Calculated properties

tetragonal Sr₃CaZn₂ (P4/mmm, no. 123), neutral Sr-site vacancy (14-fold site), 24-site supercell | DFT (r2SCAN) | density of states N(E) averaged over approximately EF ± 0.4 eV: 0.881 states/eV per atom
monoclinic LiMnF₄ (P2₁/c, no. 14), (010) slab, film thickness 4.6 Å | r²SCAN+rVV10 | max. atomic spin moment ms: 3.354 μ_B
monoclinic Cs₂Rh₂SeS₃ (Cm, no. 8) | hybrid DFT (HSE06) (remark: doubtful) | electron effective mass: 0.38 m_e
monoclinic RbSbO₂ (C2/c, no. 15), (001) slab, film thickness 4.7 Å | DFT (PBEsol) | surface energy σ: 0.27 J m⁻²